DFT results

Ba2Sr2Ga12Al3In (space group I4mm) / DFT (PBEsol) / energy relative to the composition-weighted average of BaSrGa6Al2 and BaSrGa6In2 in their P4mm forms: 0.137 meV/atom
tantalum molybdenum aluminum nitride Ta2MoAlN2 (space group P4/nmm), neutral C interstitial (C_i), 48-atom cell / DFT (PBEsol) / DOS near EF (about ±0.4 eV): 0.335 states/eV per atom
CoPt5Ni4 (space group P4/mmm), (110) surface, 5.7 Å film / AM05 / net magnetic moment μ: 0.69 μ_B/atom
Ru2CuZn9 (space group P4/mmm), neutral Cu-on-Zn antisite (site 3 of 4), 48-atom cell / v2-sregTM / DOS near EF (about ±0.4 eV): 0.409 states/eV per atom
Zr3TaN4 (space group R-3m) / r2SCAN meta-GGA / unit-cell parameter a: 3.208 Å / lattice parameter c: 31.38 Å
TiNbWAl5 intermetallic (space group P4/mmm), Al-site Ge (Ge_Al) (next to 6 Al, 2 Nb, 2 Ti and 2 W), 1 in 20 / DFT (PBEsol) / DOS near EF (about ±0.4 eV): 0.587 states/eV per atom
YTaN2O (space group Pnma), (100) slab, 11.4 Å film / DFT (PBEsol) / ionization potential (IP): 5.56 eV
RhPt2Zn intermetallic (space group Cmmm), neutral antisite Zn on the Pt sublattice (Zn_Pt), 32-atom cell, from the pure elements / WC (remark: doubtful: it includes the strain energy of another functional's geometry) / E_f: -0.12 eV
beta-GaSe, Ga-site Ru (Ru_Ga), 1 in 16 / r²SCAN+D3(BJ) / total spin moment ms of the cell: 1 μ_B / maximum spin magnetic moment on a single atom: 0.650 μ_B
NaCl-type RaO, (110) slab, 4.0 Å film / HSE06 hybrid DFT / surface energy per unit area: 0.40 J/m2
Ga4Se3S (space group C2/m), sheet, 1 layer / r²SCAN+D3(BJ) (remark: doubtful) / ionization potential (IP): 6.09 eV
tantalum tungsten tin sulfide TaW2SnS8 (space group Cm) / r²SCAN+SOC / DOS near EF (about ±0.4 eV): 0.256 states/eV per atom
Pt3Ti2NiAl9 intermetallic (space group R3) / r2SCAN meta-GGA / V/N: 16.5 Å³ per atom
α-Ti3C2Si, Ti-site Zn (Zn_Ti) (6-fold site), 1 in 24 / rMS-RPBEl (remark: doubtful: it includes the strain energy of another functional's geometry) / energy of substitution: 5.28 eV
zirconium niobium titanium silicide ZrNbTi6Si8 (space group P2/m), neutral Ti vacancy (V_Ti) (site 4 of 4), 32-atom cell / r2SCAN meta-GGA / average displacement of first-nearest-neighbor atoms away from the defect site: -0.081 Å / maximum host-atom displacement: 0.250 Å
titanium zinc antimonide Ti5ZnSb2 (space group I4/mcm), (101) slab, 11.4 Å film / DFT-LDA / WF: 3.62 eV